Ti8Ge2Sb [C2/m] | r2SCAN | average volume of titanium atoms by Bader partitioning: 13.8 Å³ | average volume of germanium atoms by Bader partitioning: 23.6 Å³ | average volume of antimony atoms by Bader partitioning: 28.3 Å³
Ba2Pd6BiTe [C2/m] | r2SCAN+rVV10 | worst-axis resistivity scaling figure of merit ρ0 × λ: 34.5 ×10⁻¹⁶ Ω m²
Mo(S2O5)(SO4) [Cc] | r2SCAN+U | theoretical band gap Eg: 1.62 eV
ErNi2P2 [I4/mmm] | r2SCAN | absorptive part of the interband relative permittivity at 3 eV: 12 | absorptive part of the interband relative permittivity at 5 eV: 7.8
Sr3Zn4In2 [C2/m] | r2SCAN | average volume of strontium atoms by Bader partitioning: 20.7 Å³ | average volume of zinc atoms by Bader partitioning: 26.7 Å³ | average volume of indium atoms by Bader partitioning: 34.0 Å³
Mg3InGa3 [C2/m] | r2SCAN | Ga–Ga nearest-neighbor distance: 2.65 angstrom | minimum In–Ga interatomic distance: 2.69 angstrom | minimum Mg–Ga interatomic distance: 2.71 angstrom
Ca2Rh5GaB2 [P4/mbm] | r2SCAN | mean interband ε″ (800–2500 nm): 30
Y2BiGaS6 [P21/m] | r2SCAN+SOC | spin splitting ΔEVB: 0.00 meV | linear-in-k valence-band spin-splitting parameter: 0.00 eV Å | conduction band spin-splitting energy: 0.00 meV | spin-splitting coefficient αCB: 0.00 eV Å